Gd2Pd2O7 (Fd-3m) was studied in r2SCAN meta-GGA, where its electron effective mass m_n* (density of states) equals 1.8 m0, its effective density of states in the conduction band at 300 K equals 5.9e+19 cm^-3, its splitting between the lowest CB and the next like-spin CB equals 0.00 eV, its hole effective mass equals 1.8 m0, its hole DOS effective mass equals 2.9 m0 and its 300 K effective density of valence-band states N_V equals 1.2e+20 cm^-3.
Within r2SCAN+rVV10, Pb₂PdBr₆ (#14) is found to have an electron effective mass m_n* (density of states) of 4.5 m0, an effective density of states in the conduction band at 300 K of 2.4e+20 cm^-3, an energy separation between the two lowest conduction bands of 0.00 eV, a hole effective mass of 4.1 m0, a hole DOS effective mass of 6.7 m0 and a 300 K effective density of valence-band states N_V of 4.4e+20 cm^-3.
Within r2SCAN+U+rVV10, MnPoI₆ (#162) is found to have an electron effective mass m_n* (density of states) of 5.4 m0, an effective density of states in the conduction band at 300 K of 3.2e+20 cm^-3, a splitting between the lowest CB and the next like-spin CB of 0.00 eV, a hole effective mass of 2.0 m0, a hole DOS effective mass of 5.4 m0 and a 300 K effective density of valence-band states N_V of 3.2e+20 cm^-3.
Within r2SCAN+U, Li2MnWO6 (R3) is found to have an electron effective mass m_n* (density of states) of 1.4 m0, an effective density of states in the conduction band at 300 K of 4e+19 cm^-3, a splitting between the lowest CB and the next like-spin CB of 0.20 eV, a hole effective mass of 6.1 m0, a hole DOS effective mass of 12 m0 and a 300 K effective density of valence-band states N_V of 1.1e+21 cm^-3.
VO(PO₄) (#129) was studied in r2SCAN+rVV10, where its electron effective mass m_n* (density of states) equals 4.9 m0, its effective density of states in the conduction band at 300 K equals 2.7e+20 cm^-3, its energy separation between the two lowest conduction bands equals 0.00 eV, its hole effective mass equals 1.9 m0, its hole DOS effective mass equals 2.1 m0 and its 300 K effective density of valence-band states N_V equals 7.8e+19 cm^-3.
Within r2SCAN meta-GGA, epsilon-Zn(OH)₂ is found to have an electron effective mass m_n* (density of states) of 0.43 m0, an effective density of states in the conduction band at 300 K of 7.2e+18 cm^-3, an energy separation between the two lowest conduction bands of 2.37 eV, a hole effective mass of 3.5 m0, a hole DOS effective mass of 5.2 m0 and a 300 K effective density of valence-band states N_V of 2.9e+20 cm^-3.
Within r2SCAN+rVV10, Lu₂PoS₂ (#71) is found to have an electron effective mass m_n* (density of states) of 1.0 m0, an effective density of states in the conduction band at 300 K of 2.6e+19 cm^-3, an energy separation between the two lowest conduction bands of 0.55 eV, a hole effective mass of 0.31 m0, a hole DOS effective mass of 0.49 m0 and a 300 K effective density of valence-band states N_V of 8.6e+18 cm^-3.
Within r2SCAN+rVV10, GaAtBr (#1) is found to have an electron effective mass m_n* (density of states) of 0.56 m0, an effective density of states in the conduction band at 300 K of 1e+19 cm^-3, an energy separation between the two lowest conduction bands of 1.28 eV, a hole effective mass of 1.0 m0, a hole DOS effective mass of 1.9 m0 and a 300 K effective density of valence-band states N_V of 6.4e+19 cm^-3.
Within r2SCAN+rVV10, RbTlCaBr4 (I4mm) is found to have an electron effective mass m_n* (density of states) of 3.8 m0, an effective density of states in the conduction band at 300 K of 1.9e+20 cm^-3, an energy separation between the two lowest conduction bands of 0.54 eV, a hole effective mass of 3.7 m0, a hole DOS effective mass of 5.7 m0 and a 300 K effective density of valence-band states N_V of 3.4e+20 cm^-3.
Within r2SCAN+U, Cs₂SrCoF₆ (#225) is found to have an electron effective mass m_n* (density of states) of 9.2 m0, an effective density of states in the conduction band at 300 K of 7e+20 cm^-3, a splitting between the lowest CB and the next like-spin CB of 1.03 eV, an absolute energy difference between the majority- and minority-spin conduction band edges of 1.12 eV, a hole DOS effective mass of 32 m0 and a 300 K effective density of valence-band states N_V of 4.5e+21 cm^-3.
Mg₃SnBr₈ (#166) was studied in r2SCAN+rVV10, where its electron effective mass m_n* (density of states) equals 1.5 m0, its effective density of states in the conduction band at 300 K equals 4.6e+19 cm^-3, its energy separation between the two lowest conduction bands equals 0.29 eV, its hole effective mass equals 1.3 m0, its hole DOS effective mass equals 5.9 m0 and its 300 K effective density of valence-band states N_V equals 3.6e+20 cm^-3.
Within r2SCAN meta-GGA, Ca4GaNbO8 (P21/c) is found to have an electron effective mass m_n* (density of states) of 3.9 m0, an effective density of states in the conduction band at 300 K of 1.9e+20 cm^-3, an energy separation between the two lowest conduction bands of 0.00 eV, a hole effective mass of 8.0 m0, a hole DOS effective mass of 8.0 m0 and a 300 K effective density of valence-band states N_V of 5.7e+20 cm^-3.
LiAlF4 (C2/c) was studied in r2SCAN meta-GGA, where its electron effective mass m_n* (density of states) equals 0.66 m0, its effective density of states in the conduction band at 300 K equals 1.4e+19 cm^-3, its energy separation between the two lowest conduction bands equals 3.75 eV, its hole effective mass equals 6.1 m0, its hole DOS effective mass equals 8.1 m0 and its 300 K effective density of valence-band states N_V equals 5.7e+20 cm^-3.
Within r2SCAN meta-GGA, Na2GeTeS4 (I-4) is found to have an electron effective mass m_n* (density of states) of 3.9 m0, an effective density of states in the conduction band at 300 K of 2e+20 cm^-3, an energy separation between the two lowest conduction bands of 0.19 eV, a hole effective mass of 4.0 m0, a hole DOS effective mass of 6.2 m0 and a 300 K effective density of valence-band states N_V of 3.8e+20 cm^-3.
KNpF₆ (#225) was studied in r2SCAN meta-GGA, where its electron effective mass m_n* (density of states) equals 41 m0, its effective density of states in the conduction band at 300 K equals 6.6e+21 cm^-3, its splitting between the lowest CB and the next like-spin CB equals 0.00 eV, its absolute energy difference between the majority- and minority-spin conduction band edges equals 0.48 eV, its hole DOS effective mass equals 23 m0 and its 300 K effective density of valence-band states N_V equals 2.8e+21 cm^-3.
Pb2TmPaS6 (R3) was studied in r2SCAN+rVV10, where its electron effective mass m_n* (density of states) equals 28 m0, its effective density of states in the conduction band at 300 K equals 3.7e+21 cm^-3, its energy separation between the two lowest conduction bands equals 0.12 eV, its hole effective mass equals 2.5 m0, its hole DOS effective mass equals 5.2 m0 and its 300 K effective density of valence-band states N_V equals 3e+20 cm^-3.
Tl2PuO2F4 (C2/m) was studied in r2SCAN meta-GGA, where its electron effective mass m_n* (density of states) equals 18 m0, its effective density of states in the conduction band at 300 K equals 2e+21 cm^-3, its splitting between the lowest CB and the next like-spin CB equals 0.26 eV, its absolute energy difference between the majority- and minority-spin conduction band edges equals 0.35 eV, its hole DOS effective mass equals 20 m0 and its 300 K effective density of valence-band states N_V equals 2.2e+21 cm^-3.
Tl₂Np₂HfS₆ (#12) was studied in r2SCAN+rVV10, where its electron effective mass m_n* (density of states) equals 2.9 m0, its effective density of states in the conduction band at 300 K equals 1.3e+20 cm^-3, its splitting between the lowest CB and the next like-spin CB equals 0.04 eV, its hole effective mass equals 8.8 m0, its hole DOS effective mass equals 7.6 m0 and its 300 K effective density of valence-band states N_V equals 5.2e+20 cm^-3.
Within r2SCAN meta-GGA, Pa₂MoO₆ (#139) is found to have an electron effective mass m_n* (density of states) of 3.6 m0, an effective density of states in the conduction band at 300 K of 1.7e+20 cm^-3, an energy separation between the two lowest conduction bands of 0.41 eV, a hole effective mass of 4.4 m0, a hole DOS effective mass of 10 m0 and a 300 K effective density of valence-band states N_V of 8.3e+20 cm^-3.
Within r2SCAN meta-GGA, Na₄ScPu₃S₈ (#166) is found to have an electron effective mass m_n* (density of states) of 16 m0, an effective density of states in the conduction band at 300 K of 1.6e+21 cm^-3, a splitting between the lowest CB and the next like-spin CB of 0.00 eV, an absolute energy difference between the majority- and minority-spin conduction band edges of 0.55 eV, a hole DOS effective mass of 17 m0 and a 300 K effective density of valence-band states N_V of 1.8e+21 cm^-3.
Sr₃UO₂(TeO₃)₄ (#15) was studied in r2SCAN meta-GGA, where its electron effective mass m_n* (density of states) equals 33 m0, its effective density of states in the conduction band at 300 K equals 4.7e+21 cm^-3, its energy separation between the two lowest conduction bands equals 0.00 eV, its hole effective mass equals 9.6 m0, its hole DOS effective mass equals 8.5 m0 and its 300 K effective density of valence-band states N_V equals 6.3e+20 cm^-3.
BaTi(PO₄)₂ (#12) was studied in r2SCAN meta-GGA, where its electron effective mass m_n* (density of states) equals 6.6 m0, its effective density of states in the conduction band at 300 K equals 4.2e+20 cm^-3, its energy separation between the two lowest conduction bands equals 0.15 eV, its hole effective mass equals 2.6 m0, its hole DOS effective mass equals 4.7 m0 and its 300 K effective density of valence-band states N_V equals 2.6e+20 cm^-3.
Within r2SCAN+U, NiCoCm₂O₆ (#148) is found to have an electron effective mass m_n* (density of states) of 2.7 m0, an effective density of states in the conduction band at 300 K of 1.1e+20 cm^-3, a splitting between the lowest CB and the next like-spin CB of 0.95 eV, an absolute energy difference between the majority- and minority-spin conduction band edges of 0.72 eV, a hole effective mass of 0.87 m0 and a hole DOS effective mass of 2.3 m0.
Within r2SCAN meta-GGA, Na₃H₂Cl (#164) is found to have an electron effective mass m_n* (density of states) of 1.5 m0, an effective density of states in the conduction band at 300 K of 4.5e+19 cm^-3, an energy separation between the two lowest conduction bands of 0.77 eV, a hole effective mass of 3.8 m0, a hole DOS effective mass of 15 m0 and a 300 K effective density of valence-band states N_V of 1.4e+21 cm^-3.